We ran r2SCAN on Cu2Cr3AsS8 (space group R-3m) and found that its ΔEf is -0.7 eV/atom.

We ran r2SCAN on Li3Sc3SnGe2 (lithium scandium tin germanide) (space group P-62m) and found that its calculated Eg^SOC is 0.00 eV.